Within DFT-PBEsol, AlGa<sub>4</sub>N<sub>3</sub>O<sub>3</sub> in No. 25 is found to have a static dielectric constant κ of 9.4.
Within DFT-PBEsol, ScGa<sub>3</sub>Al<sub>2</sub>N<sub>6</sub> in No. 115 is found to have a static dielectric constant κ of 10.4.
Within DFT-PBEsol, In3AlP4 in I-42m (remark: doubtful) is found to have a static dielectric constant κ of 13.0.
CsRbTlInO4 in P2/m was studied in DFT (r2SCAN), where its static dielectric constant κ equals 13.4.
Mg<sub>2</sub>Zn<sub>3</sub>Te<sub>5</sub> in No. 119 (+0.75% uniaxial strain along [110]) was studied in DFT-PBEsol, where its static dielectric constant κ equals 10.1.
LaCN2Cl in P21/m was studied in DFT (r2SCAN), where its static dielectric constant κ equals 13.8.
NaCd<sub>2</sub>InBr<sub>6</sub> in No. 146 was studied in DFT-PBEsol, where its static dielectric constant κ equals 14.0.
Within DFT (r2SCAN), CsIrTe<sub>2</sub> in No. 166 is found to have a static dielectric constant κ of 13.2.
Within DFT (r2SCAN), TeO<sub>3</sub> in No. 167 (+1% uniaxial strain along [0001]) is found to have a static dielectric constant κ of 12.8.
Within DFT-PBEsol, AuSiAs in No. 160 (remark: doubtful) is found to have a static dielectric constant κ of 14.2.
Within DFT-PBEsol, Lu<sub>2</sub>YBiO<sub>6</sub> in No. 146 (on the lattice of Lu2BiSbO6) is found to have a static dielectric constant κ of 37.8.
BeMgCd<sub>2</sub>Te<sub>4</sub> in No. 111 was studied in DFT-PBEsol, where its static dielectric constant κ equals 10.2.